Calculated properties

With DD-r²SCAN, we obtain for a defect pair of hydrogen in an interstitial position and a tin atom occupying a silicon lattice site in low quartz (SiO2) (in its lowest form at each charge) (remark: not checked against measurements) a (0/1+) charge transition level above the VBM of 6.03 eV, a pressure coefficient of ε(+1/0) − EV of 147 meV/GPa and a pressure coefficient of the (+1/0) transition level relative to the conduction band, as depth below the CBM of -18 meV/GPa. Calculations on an ordered monolayer of C6H6O (R-OH → RO* + H*, R = phenyl, H* on a surface anion) on clean rutile TiO2 (110) surface with BEEF-vdW on rev-vdW-DF2 geometries (remark: this kind of calculation missed its lab check; sensitive to the slab's thickness; at one density or more, not every molecule is bonded to the surface; at one density or more, protons moved, so the layer isn't quite the equation's product) yield an optimal packing density among 2.61, 3.49 and 5.23 (lowest energy per molecule) of 2.61 molecules/nm². With RPBE//r²SCAN+rVV10, we obtain for the etch reaction BaF2(s) + H2(g) → BaHF(g) + HF(g) of crystalline BaF2 [Fm-3m] (remark: only r2SCAN+rVV10 has a lab check's verdict) a net reaction energy per atom removed of 5.06 eV. With DFT (r2SCAN), we obtain for Sn segregated at the Σ7 (321)[-111] symmetric tilt grain boundary in fcc Ir (substituting for Ir 2.0 Å from the boundary plane, one solute atom per 0.83 nm²) (remark: this method missed its lab check) a segregation energy ΔE_seg from a bulk Ir substitutional site (negative if bound) of -0.50 eV. Calculations on chromium in an interstitial position in diamond-cubic Ge (charge +1, 5 unpaired electrons, no free-carrier scattering, 1e20 defects/cm³) with PBEsol (partly with r²SCAN force constants) + T-matrix and Boltzmann transport (remark: the same calculation in r2SCAN missed its lab check on dopants that give free carriers; leaves out scattering by the defect's spin or reorientation; the host's gap nearly or wholly closes in this functional; rough, as an atom is too loosely held to be harmonic; sensitive to a small gap between the defect's levels) yield a suppression of the phonon thermal conductivity at 300 K of 46 % and an increase in thermal resistivity at 300 K of 17 m K/kW. Calculations on the aqueous cleavage of the Si-O bond of Si(CH3)(OH)2-OSiH3 (a cluster model of a low-k organosilicate) by water (helped by acetic acid) (3 further explicit waters, etchant at 1 mol/L, associative path) with PBE0-D3(BJ)/SMD//B3LYP-D4 (remark: this method missed its lab check) yield a Gibbs free energy barrier at 25 °C (largest rise from the reactants or any preceding minimum) of 87.8 kJ/mol and a decadic logarithm of the Eyring–Polanyi rate per bond in s⁻¹ at 25 °C with etchant at 1 mol dm⁻³ of -2.6. With r²SCAN+rVV10 with HSE06 band edges, we obtain for a phosphorus atom occupying an antimony lattice site in monoclinic BiSbTe3 [P2/m] (an ordered alloy, in the growth that favours it most, with chemical potentials relative to the elements of 0 eV for P and -0.33 eV for Sb) (remark: an unsure finite-size correction; not checked against measurements) a formation energy in the 0 charge state with the Fermi level at the valence band maximum of 0.67 eV and a defect formation energy E^f for a mid-gap Fermi level of 0.67 eV. Calculations on GaAlAs2 in the P-4m2 structure with 6.25% substitution of Al by Mg (6.8×10²⁰ cm⁻³) (ordered alloy, periodic array of neutral dopants, at the undoped r2SCAN lattice, no spin-orbit coupling) with HSE06 on r²SCAN geometries (remark: not checked against measurements) yield a Fermi level penetration into the valence band (rigid bands of the pure host, same hole density) of 0.188 eV and a g(EF) of the undoped host in the rigid-band model at equal hole concentration of 5.7e+21 per eV per cm³. Calculations on the band of the bend of OH bonded to Si (mixed with the Si-O stretch of OH bonded to Si; motion of the slab's own bonds; one mode per cell) at the reacting site after the step H2O(g) → OH* + H* (at two bonded surface atoms (bare Si and bare Si)) on otherwise H-saturated Si(110) surface (1.3 nm² cell) with DFT (PBEsol) (remark: not checked against measurements; the product may have lower forms; rough, from few k-points) yield an infrared intensity per cell, sum of the two in-plane polarizations of 53 km/mol. Calculations on an ordered monolayer of the thiol C4H10S (R-SH → RS* + H*, R = butyl, H* on a surface anion) on pristine AlN(10-10) (3.24 molecules per nm², 1 per cell) with rev-vdW-DF2 yield a count of tail torsion angles in the gauche state of 0 per cell, an average number of bonds formed with the substrate of 2 per molecule and a bond length ⟨r(S_mol–Al_surf)⟩ of 2.47 angstrom. Calculations on the homogeneous gas-phase protolytic reaction between SiCl(CH3)3 and CH3CH2OH producing SiCl(CH3)2(OCH2CH3) and CH4 with r²SCAN-D4//ωB97X-D3(BJ) (remark: the same calculation in ωB97M-V missed its lab check on activation energies) yield a H(TS) − H(separated reactants) at 298 K on the singlet (S = 0) surface of 143.9 kJ/mol. With PBEsol on r²SCAN geometries, we obtain for chromium diffusion via vacancies in tetragonal Ti2N [P42/mnm] (on Ti's site, paired with a vacancy of Ti) a magnetic moment of Cr in the lowest-energy state of 0 μ_B. Calculations on one impact of a neutral 15 eV Ar atom on GaN(0001), with three Cl for every four top Ga atoms (incident along the normal, on a line that passes 1.42 Å from Cl 1.8 Å above the top and 0.16 Å from Ga 0.1 Å below the top, slab at 0 K, depths below the host's highest atom, negative above it) with r²SCAN molecular dynamics (remark: one trajectory, not a mean) yield a kinetic energy (KE) of the substrate atoms at a simulation time of 251.2 fs of 5.19 eV and a kinetic energy (KE) of the substrate atoms at a simulation time of 335.4 fs of 4.45 eV. Calculations on wurtzite GaN with 4.17% Fe on the cation sublattice (stress-free, one quasi-random Ga46Fe2N48 cell, single domain) with DFT (PBEsol) (remark: not checked against measurements) yield a stiffness matrix element C11 of 338 GPa, a stiffness matrix element C12 of 129 GPa, a stiffness matrix element C13 of 96 GPa, a stiffness matrix element C33 of 374 GPa and a stiffness matrix element C44 of 89 GPa. Calculations on a Si atom (bonded to 4 O at 1.57 to 1.77 Å; 3.4 Å from the defect's centre; 4.5 Å into the amorphous SiO2 from the interface) at an O vacancy (charge +2; 2.7 Å into the amorphous SiO2 from the interface) in a stack of amorphous SiO2 on single-layer MoS2 with r²SCAN ΔSCF on HSE06+D3(BJ) geometries (remark: atoms' shifts narrowly missed their lab check; one small model of the interface; atoms move off their sites; not converged with the cell's size; the frozen core made Si's shifts 12% too large in test molecules) yield a Si 2p binding energy shift with respect to the same atom without the defect of 1.69 eV. With rev-vdW-DF2//r²SCAN+rVV10, we obtain for the reaction Fe(CH3)* + F* + CH4(g) → Fe(CH3)2* + HF(g) at a top Fe atom (originally bonded to 5 F) on FeF3(01-12) (5-fold-coordinated site) (1.33 nm² cell) (remark: not checked against measurements; a state may be metastable; its electronic state is in doubt) a ΔE_rxn for the ligand-uptake step of 1.74 eV.